DFT results

According to transition-state theory with Eckart tunneling on PBE0-D3(BJ)//ωB97X-D3(BJ), the gas-phase reaction Si(CH3)3(N(CH3)2) + Si(NH2)(OSiH3)3 → Si(CH3)3(NH2) + Si(OSiH3)3(N(CH3)2) (second reactant: a molecular model of an amino group on oxide; surface modeled: silicon oxynitride) (remark: not checked against measurements; part of the path wasn't followed, so the barrier may be higher) has a log₁₀[k∞(100 °C)/(cm³ molec⁻¹ s⁻¹)] of -31.3, a log₁₀[k∞(200 °C)/(cm³ molec⁻¹ s⁻¹)] of -28.8, a log₁₀[k∞(300 °C)/(cm³ molec⁻¹ s⁻¹)] of -27.1 and a log₁₀[k∞(400 °C)/(cm³ molec⁻¹ s⁻¹)] of -25.9.
At the ωB97X-D3(BJ) level, the oxygen-transfer redox reaction RhCl(CO)(g) + N₂O(g) → RhOCl(CO)(g) + N₂(g) shows a r_Rh–O (new bond in product 1) of 1.72 Å, a Mayer bond index for the Rh-O bond formed in the first product of 1.59 and a first product's Hirshfeld charge on rhodium of 0.45 e.
At the PBE0-D3(BJ)//ωB97X-D3(BJ) level, CHF₂OCH₂⁻ formation by electron attachment to gas-phase CHF₂OCH₃ with loss of a neutral hydrogen atom (parent molecule: difluoromethyl methyl ether) (remark: not checked against measurements) shows an Eth (thermochemical, 0 K) of 3.47 eV.
According to HSE06 on r2SCAN+rVV10 geometries, an anti-aligned PtSe₂-on-GaSe bilayer in the AbbA BaC registry (stacking listed bottom to top, anions in uppercase, layers strained to a common in-plane lattice constant) (remark: not checked against measurements) has a computed E_gap of 1.77 eV.